First-principles data

Formula & Space group & Case & Theory & Result \\
\hline
monoclinic ZrO₂ & P2₁/c & Sr_{Zr}-N_{O} associate, charge +2, spin 1/2, on the O site with 3 Zr at a mean 2.09 Å, about C1 symmetry, nucleus: Zr with 7 O at 2.01 to 2.35 Å, 3.15 Å from the atom with the most spin & r2SCAN on HSE06 geometries & ⁹¹Zr nuclear quadrupole coupling constant (NQCC) -37.9 MHz; local spin population from Voronoi analysis 0.011 electrons \\
the gas-phase protolysis WBr5 + HI → WBr4I + HBr & - & - & ωB97X-D3(BJ) & activation entropy ΔS‡ at 298 K and 1 bar for the doublet pathway from isolated reactants -155.7 J/(mol K); zero-point vibrational energy contribution to the enthalpy of activation from separated reactants along the doublet path -3.0 kJ/mol \\